DFT results

- aqueous cleavage of the Si-Ge bond of Si(OH)2-Ge on an edge of a ten-atom cage cut from silicon and capped with H, as on a (100) face, with Si elsewhere (a cluster model of SiGe) by HF2⁻, 3 extra explicit H2O, [etchant] = 1 M, associative pathway: ωB97M-V/C-PCM//B3LYP-D4 (remark: this method missed its lab check) G_rel of the product complex (25 °C, reference: infinitely separated reactants) -74.2 kJ/mol
- SiF3-Si(SiH3)2GeH3/OH⁻ etch reaction (SiGe cluster model, Si-Si bond breaking, aqueous), 3 extra explicit H2O, [etchant] = 1 M, associative pathway: ωB97M-V/SMD//B3LYP-D4 (remark: this method missed its lab check) G_rel of the product complex (25 °C, reference: infinitely separated reactants) -165.1 kJ/mol